At the PBE+D3(BJ) level, Ga<sub>2</sub>In<sub>2</sub>SSe<sub>3</sub> in No. 156 (+2% biaxial strain in the (0001) plane) shows a strain energy of 5.421 meV/atom and a ⟨σ<sub>∥</sub>⟩ (tension positive) of 1.666 GPa.
According to rigid-ion Morse (force field), ordered Mg<sub>0.75</sub>Zn<sub>0.25</sub>O in No. 44 (-1% uniaxial strain along [100]) has a strain energy of 0.182 meV/atom and a uniaxial stress (+ tensile, − compressive) of -0.542 GPa.
At the r2SCAN level, MgO<sub>4</sub>SiZn in No. 74 (-1.2% uniaxial strain along [010]) shows a strain energy of 1.213 meV/atom and a uniaxial stress (+ tensile, − compressive) of -3.316 GPa.
At the GFN1-xTB (tight binding) level, Al2PAs in R3m (+0.75% biaxial strain in the (11-20) plane) shows a strain energy of 0.997 meV/atom and a ⟨σ<sub>∥</sub>⟩ (tension positive) of 0.979 GPa.
At the r2SCAN level, marcasite-type RuAs2 in Pnnm (+1% biaxial strain in the (001) plane) shows a strain energy of 4.348 meV/atom and a ⟨σ<sub>∥</sub>⟩ (tension positive) of 4.037 GPa.
According to PBE, ClCsO<sub>3</sub> in No. 31 (+3% biaxial strain in the (100) plane) has a strain energy of 0.578 meV/atom and a ⟨σ<sub>∥</sub>⟩ (tension positive) of 0.238 GPa.
According to MACE-MPA-0 (machine-learned potential), ordered Sc<sub>0.5</sub>In<sub>0.5</sub>N in No. 166 (+2% biaxial strain in the (0001) plane) has a strain energy of 11.49 meV/atom and a ⟨σ<sub>∥</sub>⟩ (tension positive) of 7.196 GPa.
According to PBEsol, LaTaO4 in Cmc21 (+4.5% shear strain between [100] and [010]) has a strain energy of 4.582 meV/atom and a shear stress component of 2.410 GPa.